DFT results

We ran HSE06 on r²SCAN geometries on an O atom (bonded to 1 In and 3 Zn; 2.58 Å from the defect) at an O vacancy holding one H (charge +1; as H on metal; the missing O was bonded to 1 In and 3 Zn; nearest metals Zn at 1.9 Å, Zn at 1.9 Å, Zn at 1.9 Å, In at 2.4 Å and Zn at 3.4 Å) in amorphous 1:1:4 indium-gallium-zinc oxide (remark: such values missed their lab check; a learned potential made the glass) and found that its ¹⁷O quadrupole coupling constant (C_Q) is 1.83 MHz.